At the LDA level, Ag2HgGeS2Te2 (Fmm2, orthorhombic) shows a volume of 26.0 Å³/atom.